DFT results

a Si dangling bond (backed by two O and one Si) near the interface of SiO2 on Si(110), 1.4 Å into the amorphous SiO2 from interface 1, total charge 0, reaction: Si-H + HCl → Si-Cl + H2; r²SCAN + harmonic transition-state theory (remark: one path at one site in one model; only H's modes are counted; no tunnelling; not checked against measurements); KIE (kH/kD) of the forward reaction at 125 °C 2.0; KIE (kH/kD) of the forward reaction at 400 °C 1.7
Cl-for-Si substitution at the commensurate interface of tetragonal MoSi2(110) with two-layer graphene, one solute atom per 0.71 nm², matched at 4:13 surface cells, rotated by 13.9°, graphene strained by 2.1% and 1.8%; rev-vdW-DF2 (remark: not checked against measurements; an idealized interface, with no sites tried inside the graphene; the solute relaxes over 1 Å off that site); impurity segregation energy at the most favourable site with respect to a substitutional lattice site in bulk MoSi2 (negative = exothermic) -3.30 eV